DFT results

Calculations on W_2 cluster on Si(100)-(2×1) with H on both dimer atoms, one apiece (most stable structure found, including reactions with the surface) with HSE06+D3(BJ)//r2SCAN+rVV10 (remark: the same calculation in r2SCAN+rVV10 missed its lab check; it reacts with the surface, and a lower structure may well be missing) yield a per-atom atomisation energy of the adsorbed cluster into gas-phase atoms, leaving the clean slab of 5.15 eV. Calculations on an Ir cluster (n = 2) deposited on α-cristobalite SiO2(101) with 4.9 Q³ (single) silanols per nm² (lowest-lying isomer found, unreacted with the support) with HSE06+D3(BJ)//r2SCAN+rVV10 (remark: the same calculation in r2SCAN+rVV10 missed its lab check; rests on an intact structure that is metastable against reacting with the surface) yield a per-atom atomisation energy of the adsorbed cluster into gas-phase atoms, leaving the clean slab of 2.52 eV. With HSE06+D3(BJ)//r2SCAN+rVV10, we obtain for Ag cluster with 2 atoms on a free-standing MoS2 single layer containing V_S at one in 16 top S sites (lowest-lying isomer found, unreacted with the support) (remark: the same calculation in r2SCAN+rVV10 missed its lab check; a much lower form may have been missed; the flat form isn't level) a per-atom atomisation energy of the adsorbed cluster into gas-phase atoms, leaving the clean slab of 2.05 eV.